{"formula": "C", "sg": "Fd-3m", "case": "Te on C's site, charge -1, 1 unpaired electron, Te relaxed off the site", "xc": "DFT (r2SCAN)", "tellurium–carbon separation for the 5th to 6th nearest C atoms in the combined coordination environment of Te and its original site [angstrom]": 2.17, "Te–C stretching force constant for the 5th to 6th nearest C among the neighbors of Te and of its initial site [eV/Å²]": 8.0, "tellurium–carbon separation for the 7th closest C in the combined coordination environment of Te and its unrelaxed site [angstrom]": 2.29, "Te–C stretching force constant for the 7th nearest C among the neighbors of Te and of its initial site [eV/Å²]": 10.6}